Simulation summary

rMS-RPBEl predicts that a neutral Zn vacancy in orthorhombic AuCu<sub>5</sub>Zn<sub>2</sub> [Pbam, no. 55] (32-atom cell, from the pure elements) (remark: doubtful: it includes the strain energy of another functional's geometry) has a formation energy E<sub>f</sub> of 1.27 eV.
MACE-MPA-0 (machine-learned potential) predicts that a neutral Hf vacancy in trigonal HfPtSe<sub>2</sub>Te<sub>2</sub> [P-3m1, no. 164] (24-atom cell, from the pure elements) (remark: doubtful: it includes the strain energy of another functional's geometry) has a formation energy E<sub>f</sub> of 3.96 eV.
DFT-r2SCAN gives a neutral interstitial He atom in trigonal AgAu [P-3m1, no. 164] (36-atom cell, Au-rich) a formation energy E<sub>f</sub> of 3.01 eV.
r2SCAN+rVV10 predicts that a neutral vanadium vacancy in cubic Mn<sub>4</sub>MoV [F-43m, no. 216] (24-atom cell, from the pure elements) (remark: doubtful: it includes the strain energy of another functional's geometry) has a formation energy E<sub>f</sub> of 3.60 eV.
rVV10 gives a neutral S interstitial in In7GaSe6S2 [P3m1] (48-atom cell, from the pure elements) a formation energy E<sub>f</sub> of 0.70 eV.
rev-vdW-DF2 predicts that a neutral Ta antisite on the Hf site (next to 3 S and 3 Se) in trigonal Hf<sub>2</sub>S<sub>2</sub>Se<sub>4</sub>Ta [P3m1, no. 156] (36-atom cell, from the pure elements) (remark: doubtful: it includes the strain energy of another functional's geometry) has a formation energy E<sub>f</sub> of 1.90 eV.
DFT-r2SCAN predicts that a neutral Y antisite on the In site in a sheet of I<sub>6</sub>InY (32-atom cell, from the pure elements) has a formation energy E<sub>f</sub> of -4.20 eV.
DFT-PBEsol predicts that a neutral interstitial Cu atom in tetragonal GaIn<sub>3</sub>P<sub>4</sub> [I-42m, no. 121] (32-atom cell, from the pure elements) has a formation energy E<sub>f</sub> of 1.62 eV.